DFT results

Formula & Space group & Theory & Remark & net magnetic moment μ [μB/atom] \\
\hline
CaTiS$_{2}$ & R-3m & DFT-PBEsol & the magnetic order is undecided & 0.00 \\
Ti$_{3}$As$_{2}$Te$_{2}$ & R-3m & r2SCAN+rVV10 & - & 0.00 \\